Computed values

Within TASK on r2SCAN geometries, cubic SrTiO3 (Pm-3m) with a 6.25% Y fraction on the Sr sublattice (1.0×10²¹ cm⁻³) (periodic array of neutral dopants, at the undoped r2SCAN lattice, no spin-orbit coupling) (remark: the same calculation in HSE06 missed its lab check; forms that distort the whole host were lower) is found to have an optical effective mass (undoped host with as many electrons in rigid bands) of 0.761 m_e and a unscreened plasma energy (undoped host with as many electrons in rigid bands) of 1.38 eV.

chlorine-doped anatase TiO2 (I41/amd), 1.56% O-site substitution, 9.1×10²⁰ cm⁻³ (periodic array of neutral dopants, at the undoped r2SCAN lattice, site symmetry m, no spin-orbit coupling) was studied in LAK on r2SCAN geometries (remark: the same calculation in HSE06 missed its lab check; another form is close in energy, and other methods may prefer it), where its optical effective mass (undoped host with as many electrons in rigid bands) equals 0.905 m_e and its unscreened plasma energy (undoped host with as many electrons in rigid bands) equals 1.18 eV.